Ca3ZrPd4 in P4/mmm, (110) surface, 9.6 Å film; r2SCAN meta-GGA; vacuum work function: 3.15 eV
GaSF, Sn substituting for Ga in a sheet, 1 in 12; DFT (PBEsol); substitution energy: 1.79 eV
TaV$_{2}$Si$_{6}$ in C222, Nb-on-Ta substitution (Nb$_\text{Ta}$), on 1 of 4 sublattice sites; HSE06 hybrid DFT; DOS near E$_{F}$ (about ±0.4 eV): 0.288 states/eV per atom
orthorhombic magnesium tin nitride(100) slab, film thickness 5.9 Å; DFT-LDA (remark: doubtful: it includes the strain energy of another functional's geometry); specific surface energy: 1.80 J/m2
CsCaMnCl$_{6}$ in C2; DFT (PBEsol); maximum site-projected spin moment: 3.561 μB
Y5Si3 in P63/mcm, Zr substituting for Y (8-fold site), 1 in 20; r²SCAN-L; DOS near E$_{F}$ (about ±0.4 eV): 0.646 states/eV per atom
Ta3Si5C8 in Pm; r2SCAN meta-GGA; DOS near E$_{F}$ (about ±0.4 eV): 0.318 states/eV per atom
ZrTa3W8 in P3m1; EAM (force field); mean atomic volume: 18.0 Å³ per atom
MoTlOI4 in C2; PBEsol+DMFT (remark: not the ground state); largest paramagnetic-state d-shell local moment at long times: 0.917 μB; instantaneous d-shell moment (maximum over sites): 1.794 μB
Ca$_{2}$AlBiO$_{6}$(010) slab in P2$_{1}$/c, film thickness 8.4 Å; r²SCAN+D3(BJ)-ATM; specific surface energy: 1.56 J/m2
YAgAl in P31m; DFT (PBEsol); DOS near E$_{F}$ (about ±0.4 eV): 0.590 states/eV per atom
HfPd4Zn5 in P4/mmm, (101) surface, 12.1 Å film; PET-MAD-S 1.6 (machine-learned potential); specific surface energy: 1.65 J/m2
Ba$_{2}$V$_{5}$O$_{9}$ in P4/mmm, neutral Ba vacancy (Vac$_\text{Ba}$), 32-atom host supercell, chemical potentials taken from the elemental phases; DFT (PBEsol); defect formation enthalpy ΔH$_{f}$: 5.24 eV
V$_{6}$RuPd in Pm$\bar{3}$, neutral Pd on the Ru site (Pd$_\text{Ru}$), 32-atom host supercell, chemical potentials taken from the elemental phases; MACE-MPA-0 (machine-learned potential); defect formation enthalpy ΔH$_{f}$: 0.72 eV
NaAg$_{3}$S$_{2}$ in Fd$\bar{3}$m, Au-on-Ag substitution (Au$_\text{Ag}$), on 1 of 12 sublattice sites; HSE06 hybrid DFT; substitution energy: 0.11 eV
YFe4Sn6 in I-42m, (001) surface, 4.7 Å film; r2SCAN meta-GGA; DOS near E$_{F}$ (about ±0.2 eV): 0.529 states/eV per atom; spin polarization P close to the Fermi level: 39.78 %; maximum site-projected spin moment: 2.990 μB
ordered InP$_{0.25}$As$_{0.25}$Sb$_{0.5}$ in I$\bar{4}$2m, neutral Sb vacancy (V$_\text{Sb}$), 32-atom simulation cell; BEEF-vdW (remark: doubtful); total magnetization of the cell: 0.207 μB; maximum site-projected spin moment: 0.011 μB
La$_{2}$O$_{3}$ (lanthanum oxide) in C2/m, F-on-O substitution (F$_\text{O}$) (6-fold site), -1% (11$\bar{2}$0) epitaxial strain, dopant fraction 1/18; vdW-DF-C09 (remark: doubtful); total magnetization of the cell: 0.055 μB; maximum site-projected spin moment: 0.005 μB
TaW4S8Se2 in P1, P substituting for Se (site 2 of 2), 1 in 4; HSE12s (remark: doubtful: the average over energy may be far from the value at the Fermi level itself, and can even change the other way); DOS near E$_{F}$ (about ±0.4 eV): 0.231 states/eV per atom
ordered Ge$_{0.5}$Si$_{4.5}$C in Pmm2; DFT-LDA; DOS near E$_{F}$ (about ±0.4 eV): 0.063 states/eV per atom
Nb$_{2}$W$_{5}$C$_{2}$N$_{5}$ in P$\bar{6}$m2; PBEsol+DMFT; largest paramagnetic-state d-shell local moment at long times: 0.000 μB; instantaneous d-shell moment (maximum over sites): 1.587 μB
ordered In$_{0.75}$Al$_{0.25}$P$_{0.625}$Sb$_{0.375}$ in Pm, Cd-on-In substitution (Cd$_\text{In}$) (site 5 of 6), on 1 of 12 sublattice sites; optPBE-vdW; substitution energy: 0.18 eV
Li$_{9}$MgCo$_{2}$O$_{3}$ in P$\bar{3}$m1; r2SCAN meta-GGA; formation enthalpy: -0.64 eV atom⁻¹
Sn2GeSSe5 in Cm; HSE06+D3(BJ) (remark: doubtful: it includes the strain energy of another functional's geometry); excess enthalpy over a mechanical mixture of P31m Sn$_{3}$SSe$_{5}$ and P31m Ge$_{3}$SSe$_{5}$: 14.59 meV per atom